1. antipolar Pbca ZrO2 (100) slab in vacuum (6 cation layers), hkl in the 10.1 × 5.3 × 5.1 Å cell setting, NH-for-O substitution at 2 per 27 Å² on each face: r2SCAN on r2SCAN+rVV10 geometries (remark: not checked against measurements) surface energy (mean of both faces, relative to the crystal and free NH3 and H2O at 0 K) 3.0 J/m2, energy relative to the bulk monoclinic (P21/c) phase and free NH3 and H2O at 0 K 880.2 meV per cation, energy of the crystal that it was cut from relative to the bulk monoclinic (P21/c) phase 39.8 meV per cation, energy change from the bare film (per O replaced by NH, taking up NH3 and giving off H2O, negative if favorable) 0.953 eV
2. 3-cation-layer unsupported (100) slab of polar Pmn2_1 HfO2, indices in the a, b, c = 3.4, 5.1, 3.8 Å setting, adsorbate-free: HSE06 on r2SCAN+rVV10 geometries (remark: not checked against measurements; it may have no barrier to the lower form; only metastable) surface energy (mean of both faces) 2.0 J/m2, energy relative to the bulk monoclinic (P21/c) phase 1747.9 meV per cation, magnitude of the difference between its faces' vacuum levels 0.00 eV
3. free-standing (001) slab of polar orthorhombic (Pca21) Hf0.5Zr0.5O2 with 4 cation layers, P ∥ c, alternating Hf/Zr planes, 2 H2O(ads) per face and 1 H⁺ moved (P+ face → P− face) per 26 Å²: r2SCAN on r2SCAN+rVV10 geometries (remark: not checked against measurements) surface energy (mean of both faces, relative to the crystal and free H2O at 0 K) -0.2 J/m2, energy relative to the bulk monoclinic (P21/c) phase and free H2O at 0 K -40.7 meV per cation, energy of the crystal that it was cut from relative to the bulk monoclinic (P21/c) phase 55.3 meV per cation